Simulation summary

low-cristobalite SiO₂ (101) facet terminated by single silanols at 4.9/nm², N atom (in a molecule with no bond to the surface; bonded to 2 C and Si; accepting an H bond from O) of intact adsorbed SiH3(NiPr2), adsorbate coverage of 0.61 per nm² by PBEsol ΔSCF on r2SCAN+rVV10 geometries (remark: not checked against measurements) → N 1s binding energy shift relative to N bonded to 2 C and Si in gas-phase SiH₃(NiPr₂) 0.47 eV